First-principles data

At the PET-OMAD-S (machine-learned potential) level, AgCuSn [I4mm] shows a volume of 17.3 Å³/atom.

According to DSH, ordered Ga₀.₄Al₀.₆As₀.₆Sb₀.₄ [Imm2, orthorhombic] (+3% biaxial strain in the (001) plane) has a calculated smallest direct gap of 1.269 eV.

At the Stillinger-Weber (force field) level, ordered HgSe₀.₂₅S₀.₅Te₀.₂₅ [Pm, monoclinic] shows a Voigt–Reuss–Hill shear modulus of 19.03 GPa, an E_Hill of 51.26 GPa, a highest zone-center phonon frequency of the computed cell of 333.9 1/cm, a ΔE_mix vs. Amm2 Hg₄S₃Te and Amm2 Hg₄Se₃Te of 4.172 meV atom⁻¹, an isotropic Poisson ratio (VRH) of 0.347 and a polycrystalline longitudinal sound velocity of 3.182 km/s.

At the r²SCAN level, Li₃H₃I₂ClBr₃ [Cm, monoclinic] (+1% biaxial strain in the (001) plane, other dimensions held) shows an average distance from each atom to its closest neighbor of 2.006 Å, a shortest Br–X distance (X in the first shell) of 2.433 Å and a longest Br bond length in the first coordination shell of 2.794 Å.

At the HSE06+D3(BJ) level, TaNb₂Te₆H₃ [Cm, monoclinic] shows a lowest zone-centre optic mode frequency (negative when imaginary) of 111.6 1/cm.

At the PET-OMAD-S (machine-learned potential) level, B19 WIr shows a ΔE_f of -0.31 eV per atom.

According to r2SCAN50, SrCd₂H₆ [P3̄1m, trigonal] has a calculated E_gap of 5.13 eV.

At the DFT-LDA level, Sn₃S₅Se [R3, rhombohedral] (remark: without LO-TO splitting) shows an ω_max(Γ) of 328 1/cm.

When unstrained Mn3Ge (D0_19, P63/mmc) is measured, the ordered moment is 2.4 μB (for Mn, 77 K, composition Mn3.4Ge). According to HISS, hexagonal Mn₃Ge (-2.25% uniaxial strain along [0001]) has an average DOS within approximately ±0.2 eV of the Fermi level of 0.445 states/eV per atom, a spin polarization near the Fermi level of -54.61 % and a highest spin magnetic moment among all atomic sites of 4.405 Bohr magnetons.

According to HSE, HfW₂VC₄ [P4/mmm, tetragonal] (on the lattice of HfTa2VC4) has an average DOS within approximately ±0.2 eV of the Fermi level of 0.355 states/eV per atom.

At the AK13 level, ZnAlPO [Pca2₁, orthorhombic] shows a hole eff. mass (directional harmonic avg.) of 1.015 mₑ.

According to r2SCAN+rVV10, HfZrTiO₆ [P3m1, trigonal] has a hole eff. mass (directional harmonic avg.) of 3.535 mₑ.